Simulation summary

- a free-standing (100) film of 4 cation layers cut from antipolar orthorhombic (Pbca) HfO2, indexed on a 10.0 × 5.2 × 5.0 Å cell, bare: r2SCAN+rVV10 (remark: not checked against measurements; it may have no barrier to the lower form; only metastable) avg. bond length of surface O (CN = 2) 1.98 angstrom, average Bader charge of 2-fold coordinated surface O -1.23 e, avg. bond length of surface O (CN = 4) 2.21 angstrom, average Bader charge of 4-fold coordinated surface O -1.36 e